Compound, System, Theory, Remark, X-ray absorption cross-section σ at O K-edge peak 1 of 4 [Mb], O K-edge absorption cross section at the 2nd of 4 peaks [Mb], Photoabsorption cross-section σ at the 3rd of 4 O K-edge peaks [Mb], Photoabsorption cross-section σ at O K-edge peak 4 of 4 [Mb]
am-InGaZnO4, "O atom (neighbours Ga at 1.80 Å (which has 4 O), Ga at 1.88 Å (5 O), Zn at 1.92 Å (5 O)), no defects, quench #1, broadening = 1 eV, energy calibrated to expt. ZnO peak", LAK with a full core hole on r2SCAN geometries, not checked against measurements; a learned potential made the glass, 0.92, 1.00, 0.74, 0.39